Computed values

Q: What does optPBE-vdW give for ordered GeS0.5Se0.5 [R3m]?
A: The heat of formation is -0.28 eV atom⁻¹.

Task: estimate the r²SCAN result for ZrNiO3 [R-3].
Answer: average volume per atom 11.4 Å³ per atom

Task: estimate the PET-MAD-S 1.6+D3(BJ) (machine-learned potential) result for Ga2Te5 [Cmc2_1] (uniaxial strain ∥ [100]: -0.8%).
Answer: average volume per atom 32.0 Å³ per atom

Task: estimate the revTPSS result for InAg2Sc3 [P4/mmm] (remark: doubtful: it includes the strain energy of another functional's geometry).
Answer: heat of formation -0.35 eV atom⁻¹

Q: What does GGA-PBEsol give for GaAuCa2Se4 [I-42m]?
A: The heat of formation is -0.97 eV atom⁻¹.

Q: What does r²SCAN give for CdMg2BN3 [P6_3/mmc]?
A: The average volume per atom is 13.7 Å³ per atom.

Q: What does MS2 give for ZnPb3SeTe3 [P3m1]?
A: The heat of formation is -0.21 eV atom⁻¹.

Q: What does PET-OMat-S (machine-learned potential) give for Ni2Pt3CoFe2 [R3m]?
A: The incompressibility is 202 GPa.

Q: What does r²SCAN give for Ga2NiIr2CrTi2 [P-4m2] (remark: doubtful)?
A: The total magnetic moment per atom is 0.14 μ_B/atom.

Q: What does r2SCAN+rVV10 give for ZrMnCoSn [F-43m]?
A: The heat of formation is -0.14 eV atom⁻¹.

Q: What does GGA-PBEsol give for CdMg2As2O8 [P-1] (remark: doubtful)?
A: The harmonic average of the effective mass of holes over crystal directions is 3.380 mₑ.

Q: What does GW (G0W0 from r2SCAN) give for B-Ta2O5 (+0.5% equibiaxial strain in (001))?
A: The calculated energy gap is 4.66 eV.
Experiment gives unstrained Ta2O5 (phase not stated) a band gap of 4.0 eV.